Computed values

r2SCAN+rVV10 run on amorphous SiO2 surface with 4.1 OH groups per nm², band of the symmetric C-H stretch of CH3 bonded to N (2 modes per cell) at the reacting site after the step O-H* + SiMe3(NMe2) → O-SiMe2(NMe2)* + CH4, 1.5 nm² supercell (remark: such values missed their lab check in r2SCAN+rVV10; one small patch, and a learned potential made the glass; noisy force constants; the product may have lower forms) finished: mean harmonic wavenumber weighted by IR intensity = 2978 cm⁻¹, ν_anh (Morse estimate) = 2848 cm⁻¹, harmonic frequency of the deuterated isotopologue (D replacing H) = 2142 cm⁻¹
r2SCAN+rVV10 run on adsorbate-free Si(001)-(2x1), band of the symmetric Si-Cl stretch of Cl bonded to Si (mixed with the Si-Si stretch of SiH bonded to two Cl and Si; one mode per cell) at the reacting site after the step SiH2Cl2(g) → SiHCl2* + H* (at the two atoms of one dimer (bare Si and bare Si)), 2.4 nm² supercell (remark: the product may have lower forms) finished: harmonic frequency ω = 537 cm⁻¹